Q: What does PW91 give for HfSn2SiO8 in P3m1?
A: The electron effective mass is 0.71 m_e.

Q: What does PBE give for HfTiN2F2 in P-4m2 (remark: doubtful)?
A: The electron effective mass is 2.93 m_e.

Task: estimate the GLLB-SC result for alpha-beryllium dichloride in No. 72 ((100)-plane biaxial strain: +1%).
Answer: electron effective mass 0.69 m_e

Task: estimate the PBE result for rhombohedral lead tin titanium oxide Pb₂SnTiO₆ in No. 160 (-1.6% strain applied along the [0001] axis).
Answer: electron effective mass 0.86 m_e